Task: estimate the r2SCAN+rVV10 result for the reaction B-O + HF → B-F + H-O of one molecule with one B-O bond in Si28B6P4O75 model of BPSG with three B and two P for every 14 Si (at one 1.35 Å bond picked for a low product, with the attacked B bonded to 3 O, and the leaving O to 1 B and 1 Si at an angle of 134° to the bond, with the molecule beside it, before it reacts) (remark: the glass is a bond-switching model).
Answer: Bader charge of the attacked B 2.44 e, Bader charge of the leaving O -1.61 e, Bader charge of the molecule's F -0.79 e and Bader charge of the transferred H 0.75 e